DFT results

Calculations on S6Sc3Y2 (C2/m, #12) with r2SCAN+rVV10 yield a mass density of 3.73 g/cm3, an energy relative to competing phases of 4 meV per atom, a cohesive energy per atom of 5.91 eV atom⁻¹ and an electronic DOS g(EF) of 0.42 per eV per atom.
With r2SCAN+U, we obtain for GeNiO3 (C2/m, #12) a mass density of 5.57 g/cm3 and an energy relative to competing phases of 36 meV per atom.
Calculations on monocalcium aluminate (Fd-3m, #227) with r²SCAN yield a mass density of 3.49 g/cm3, an energy relative to competing phases of 148 meV per atom and a cohesive energy per atom of 6.13 eV atom⁻¹. Experiment gives CaAl2O4 (orthorhombic) a density of 2.98 g/cm³ (single crystal).
Calculations on Be2Ni3Zn (P4/mmm, #123) with r²SCAN yield a mass density of 7.45 g/cm3, an energy relative to competing phases of 3 meV per atom, a cohesive energy per atom of 4.23 eV atom⁻¹ and an electronic DOS g(EF) of 0.25 per eV per atom.
With r2SCAN+rVV10, we obtain for Ca3V2O8 (C2/m) a mass density of 3.53 g/cm3, an energy relative to competing phases of -10 meV per atom and a cohesive energy per atom of 6.15 eV atom⁻¹. In the lab, Ca3V2O8 (R3c) shows a density of 3.177 g/cm³ (X-ray density).
Calculations on In7AlP8 (F-43m) with r2SCAN+rVV10 yield a mass density of 4.52 g/cm3, an energy relative to competing phases of 9 meV per atom and a cohesive energy per atom of 3.56 eV atom⁻¹.
Calculations on Ac2PdHg (Fm-3m) with r²SCAN yield a mass density of 10.48 g/cm3, an energy relative to competing phases of 89 meV per atom, a cohesive energy per atom of 3.51 eV atom⁻¹ and an electronic DOS g(EF) of 0.61 per eV per atom.
With r²SCAN, we obtain for Ba2MgUO6 (Fm-3m) a mass density of 7.12 g/cm3, an energy relative to competing phases of -18 meV per atom and a cohesive energy per atom of 6.14 eV atom⁻¹.
With PBEsol, we obtain for C10MgSi10 (R3m, #160) a mass density of 3.19 g/cm3 and an energy relative to competing phases of 22 meV per atom.
Calculations on O3TiZr2 (P-62m, #189) with r²SCAN yield a mass density of 6.33 g/cm3, a cohesive energy per atom of 6.93 eV atom⁻¹ and an electronic DOS g(EF) of 0.041 per eV per atom.
Calculations on tin(IV) fluoride (I4/mmm, #139) with optB86b-vdW yield a mass density of 4.83 g/cm3 and an energy relative to competing phases of -449 meV per atom. Experiment gives SnF4 (I4/mmm) a density of 4.78 g/cm³ (292 K).
With r²SCAN, we obtain for AlSe4Zn3 (P-43m, #215) a mass density of 4.68 g/cm3, an energy relative to competing phases of 190 meV per atom, a cohesive energy per atom of 2.93 eV atom⁻¹ and an electronic DOS g(EF) of 0.32 per eV per atom.
With r²SCAN, we obtain for Ba4FeN2Zn (P4/mmm, #123) a mass density of 5.26 g/cm3, an energy relative to competing phases of 106 meV per atom, a cohesive energy per atom of 3.37 eV atom⁻¹ and an electronic DOS g(EF) of 0.62 per eV per atom.
Calculations on AsSSc (P3m1, #156) with r²SCAN yield a mass density of 3.96 g/cm3, a cohesive energy per atom of 4.75 eV atom⁻¹ and an electronic DOS g(EF) of 0.20 per eV per atom.
Calculations on ullmannite-type IrSbSe (P213) with SCAN yield a mass density of 11.00 g/cm3. Measurements on IrSbSe (P213) find a density of 11.04 g/cm³ (pyrite type, 298 K, ordered, X-ray density).
With r2SCAN+rVV10, we obtain for TlTaSe3 (Pnma) a mass density of 8.05 g/cm3, an energy relative to competing phases of -12 meV per atom and a cohesive energy per atom of 4.52 eV atom⁻¹.